First-principles data

| Crystal | Space group | Case | Method | Remark | Result |
|---|---|---|---|---|---|
| SnTaNbO6 | Cm | +0.5% biaxial strain in the (001) plane | SevenNet-l3i5 (machine-learned potential) | - | lowest zone-center optical phonon frequency (negative if imaginary) -77.61 cm⁻¹ |
| rhombohedral La2CoGa | R3m, #160 | - | HSE06 hybrid DFT | - | lowest zone-center optical phonon frequency (negative if imaginary) 95.52 cm⁻¹ |
| orthorhombic Ga3AlPAs3 | Amm2, #38 | +1.5% biaxial strain in the (001) plane | PET-OMAD-S+D3(BJ) (machine-learned potential) | - | lowest zone-center optical phonon frequency (negative if imaginary) 51.70 cm⁻¹ |
| Ag3CuAl2 | P3m1 | - | HSE12s+SOC | - | mean density of states in a window of roughly ±0.2 eV centred on EF 0.219 states/eV per atom |
| monoclinic Zn3Pt6CoNi2 | C2/m, #12 | - | MACE-MPA-0 (machine-learned potential) | - | volume 14.0 Å³ per atom |
| orthorhombic Y2Ir2In | Immm, #71 | -1.5% biaxial strain in the (100) plane | HSE06 hybrid DFT | - | lowest zone-center optical phonon frequency (negative if imaginary) 78.55 cm⁻¹ |
| tetragonal ScAg5 | P4/mmm, #123 | - | r2SCAN+rVV10 | - | mean density of states in a window of roughly ±0.2 eV centred on EF 0.399 states/eV per atom |
| trigonal In2GaAl3Sb6 | P3m1, #156 | - | PET-OMat-S (machine-learned potential) | - | ΔEf -0.11 eV/atom |
| orthorhombic Ba2Zn | Amm2, #38 | - | PET-OMat-S (machine-learned potential) | doubtful: it relaxed to a cell whose proportions differ from the given one's by over 8% | GH 5.92 GPa; Hill-averaged Young's modulus 15.11 GPa; Poisson's ratio (Voigt–Reuss–Hill average) 0.276; polycrystalline longitudinal elastic wave velocity vl 2.212 km/s; S-wave velocity of the polycrystalline material 1.229 km/s; Debye temperature from elastic constants 112.1 K |
| monoclinic CsLiMgS2 | C2/m, #12 | - | r2SCAN meta-GGA | - | ΔEf -1.60 eV/atom |
| triclinic CuNb2S5O | P1, #1 | +4.5% uniaxial strain along [010], other dimensions held | GGA-PBEsol | - | lowest zone-center optical phonon frequency (negative if imaginary) 80.04 cm⁻¹ |
| tetragonal NbAu6Ga | P4/mmm, #123 | - | GGA-PBEsol | - | second-order elastic constant C33 168.1 GPa; second-order elastic constant C44 31.57 GPa; Poisson's ratio (Voigt–Reuss–Hill average) 0.465; polycrystalline longitudinal elastic wave velocity vl 3.299 km/s; S-wave velocity of the polycrystalline material 0.846 km/s; Debye temperature from elastic constants 111.8 K |